DFT results

1. fcc Ir (Fm-3m, cubic): hybrid DFT (HSE06) near-Fermi-level density of states (DOS, window half-width ≈ 0.2 eV) 0.715 states/eV per atom, mean Fermi speed 9.590 10⁵ m/s
2. ordered Mg0.8Hg0.2O (I4/m, tetragonal): DFT (LDA) (remark: without LO-TO splitting) ω_max(Γ) 602 cm-1
3. AlAu (Pnma, orthorhombic): HISS (remark: doubtful: it relaxed to a cell whose proportions differ from the given one's by over 8%) lowest zone-centre optic mode frequency (negative when imaginary) 39.93 cm-1
4. Ga2In2Cd4SrBa (Amm2, orthorhombic): DFT (PBEsol) lowest zone-centre optic mode frequency (negative when imaginary) 40.15 cm-1